RPBE//r2SCAN+rVV10 predicts that the etch step (*O)2SiF2 + Cl2(g) → (*O)SiClF2 + *OCl (Cl2 breaking the Si-O back bond) on α-quartz SiO2(0001) with 9.7 geminal silanols per nm² (1.44 nm² cell) (remark: r2SCAN+rVV10 missed its lab check on barriers; a ligand bridges two atoms, which the equation doesn't show; a lower path may exist) has a ΔE‡_rev of 0.20 eV. r2SCAN+rVV10 gives the etch step (*Si)2SiBr2 + Br(g) → (*Si)SiBr3 + *Si• (Br• breaking the Si-Si back bond; once the site has reacted with 1 HBr) on H-terminated Si(111) with one H per top-layer Si atom (cell area 1.15 nm²) (remark: this method missed its lab check on barriers; its electronic state is in doubt; semilocal DFT tends to lower or remove radicals' barriers; the path was followed in a higher electronic state; the saddle covers only a later part of the step; the saddle covers only part of the step) a backward reaction barrier of 0.33 eV.